Al diffusion along the (10-13)[1-210] symmetric tilt grain boundary in hcp Ru
functional: PBEsol
remark: the same calculation in r2SCAN missed its lab check
E_seg relative to the most stable bulk Ru site (negative = bound): -0.55 eV

H diffusion along the coincidence-site-lattice interface between Ru(0001) and N-terminated TiN(111), periodic interface cell with 16:13 surface cells, 13.9° between the lattices, TiN strain 0.3% × 0.3%
functional: r2SCAN
remark: this method missed its lab check; an idealized interface
E_seg relative to the most stable bulk Ru site (negative = bound): 0.03 eV